Simulation summary

- interstitial O atom in the vicinity of the a-HfO2/a-Al2O3 interface, 1.7 Å into the amorphous Al2O3 from interface 1, bonded to 2 Al + 1 Hf at charge +2, bonded to 3 Al at charge -2: DFT-r2SCAN (remark: one site in one model; the glass itself may hold the carrier; the defect moves or rebonds away from this site; its depth differs with its charge; the same calculation in HSE06 missed its lab check) (+2/+1) charge transition level above the a-HfO2 VBM 0.15 eV, (+1/0) charge transition level above the a-HfO2 VBM 0.46 eV
- TiCpCl3 adsorbed on Si/Ti-terminated C54-TiSi2(131) (axes a < b < c): RPBE//rev-vdW-DF2 (remark: the same calculation in rev-vdW-DF2 missed its lab check; some starts fell apart, so it may be short-lived) adsorption energy (negative values indicate binding) -0.94 eV, E_form using solid Ti and CH4, HCl and H2 gases as references 1.16 eV
- Si0.5Ge0.5(100)-(2×1), with one H on each dimer atom, Al atom (in C6H18AlN3; bonded to 3 N, and to Ge of the surface) of reacted Al(NMe2)3 (inserted into a surface Ge-Si bond), coverage 0.82 per nm²: PBEsol ΔSCF on r²SCAN+rVV10 geometries (remark: its lab check passed, but had no case like this; one random arrangement of the alloy; its calibration, in a metal, may not carry over; other products may be lower) Al 2p3/2 BE (vs. E_vac of the adsorbate-free surface, one-point calibration to experiment) 77.55 eV
- vacancy on the C site near the SiO2-on-4H-SiC(1-100) interface, 5.6 Å into the 4H-SiC from interface 2, at a site bonded to 4 Si: DFT-HSE06 (remark: one site in one model; shallow levels aren't counted) most stable defect charge state at the valence-band edge of 4H-SiC 2 e, most stable charge state when EF lies at the CBM of 4H-SiC -2 e
- GaP(110), otherwise clean, reaction AsH2* + H* → AsH* + H2(g) (elimination from an adsorbed fragment; the group's H leaves with the other site's H) at two bonded surface atoms (Ga-AsH2 and P-H), 1.25 nm² cell: r²SCAN+rVV10 (remark: not checked against measurements; a lower path may exist) Ea 1.86 eV, back-reaction barrier from the surface-bound products 1.14 eV
- hydroxylated wurtzite ZnO(0001) with 5.6 bridging OH/nm², reaction OH* + H2S → SH* + H2O (surface group's replacement), 1.08 nm² cell: HSE06-D3(BJ)//r²SCAN+rVV10 (remark: not checked against measurements; other bonds change too; the polar slab has an unscreened field; the product isn't quite the equation's) energy of the separated products relative to the separated reactants -1.08 eV, desorption energy of the gaseous product 0.91 eV
- Co [Fm-3m], in shear on (111) along [11-2], other stresses relaxed: DFT-PBEsol (remark: not checked against measurements; approximate; only a few wavevectors were tested) σ_true at first loss of stability (by phonon softening) 5.20 GPa, engineering shear strain γ at first instability 9.0 %
- an extra Zn atom in amorphous SiBCN with 8% H, charge 0, mean over cells' lowest sites: r²SCAN+rVV10 on r²SCAN geometries (remark: not checked against measurements; the glass is a bond-switching model; the guest binds to a flaw of the glass in some cells; the glass settled further in some cells) dissolution energy relative to bulk Zn -1.08 eV, solution energy with a gas-phase Zn atom as reference -2.77 eV
- a-InZnO (In:Zn = 2:1), O atom (neighbours Zn at 2.05 Å (which has 5 O), In at 2.13 Å (6 O), In at 2.15 Å (6 O), In at 2.17 Å (6 O)), defect-free, quenched sample 3, 1 eV broadening, energy scale calibrated to ZnO's measured peak: r²SCAN with half a core hole (remark: such values missed their lab check; a learned potential made the glass) X-ray absorption onset E_onset at the O K edge (0.25 Mb criterion) 531.49 eV, centroid energy of the O K-edge absorption spectrum between 528 and 548 eV 538.55 eV, O K-edge XANES peak energy (peak 1 of 3) 533.2 eV, position of the 2nd of 3 oxygen K-edge absorption peaks 535.6 eV, photon energy at the 3rd of 3 O K-edge absorption maxima 540.0 eV
- Si [Fd-3m], interstitial Pd at the perfect screw dislocation, Burgers vector 1/2⟨110⟩, line along ⟨110⟩, core structure: glide set, reconstructed with a double period, one defect per 15.4 Å of line: DFT-r2SCAN shortest bond length of Pd at the dislocation core in the 0 charge state 2.36 Å, Loewdin partial charge of the palladium atom at the dislocation core, for overall defect charge 0 0.34 e, distance of the lowest-energy site from the dislocation core centre, charge state 0 0.8 Å, excess Voronoi volume of its most stable site in the clean dislocation core, for charge state 0 4.7 %
- Al(iPr-amd)(C2H5)2 adsorbed on Al/Cu-terminated η2-CuAl(001) (axes b < c < a), iPr-amd: N,N'-diisopropylacetamidinate: optB88-vdW//rev-vdW-DF2 (remark: the same calculation in rev-vdW-DF2 missed its lab check on binding energies; some starts fell apart, so it may be short-lived) ΔG of adsorption at 200 °C and a pressure of 10 Pa, harmonic adsorbate model 0.30 eV, ΔG of adsorption at 300 °C and a pressure of 10 Pa, harmonic adsorbate model 0.68 eV, ΔG of adsorption at 400 °C and a pressure of 10 Pa, harmonic adsorbate model 1.05 eV
- amorphous GeS2, one NH3 molecule, at one cell's lowest site, centred 1.3 Å from the nearest atom of the undisturbed glass, closest contact N to Ge 1.98 Å, at rest: r²SCAN+rVV10 (remark: a learned potential made the glass) 7th highest harmonic frequency of the guest (host atoms fixed) 880 cm-1, 8th highest harmonic frequency of the guest (host atoms fixed) 810 cm-1, 9th highest harmonic frequency of the guest (host atoms fixed) 470 cm-1, 10th highest harmonic frequency of the guest (host atoms fixed) 300 cm-1, 11th highest harmonic frequency of the guest (host atoms fixed) 240 cm-1, 12th highest harmonic frequency of the guest (host atoms fixed) 160 cm-1